Calculated properties

formula & system & method & remark & mean Born effective charge Z*_aa of O [e] & mean Born effective charge Z*_bb of O [e] & mean oxygen Born dynamical charge along c [e] \\
\hline
perovskite SrSnO3 & (001) film at -3% biaxial strain, space group I4/mcm, pseudocubic axes a ≤ b & PBEsol on r2SCAN+rVV10 geometries & not checked against measurements & -2.21 & -2.21 & -2.38 \\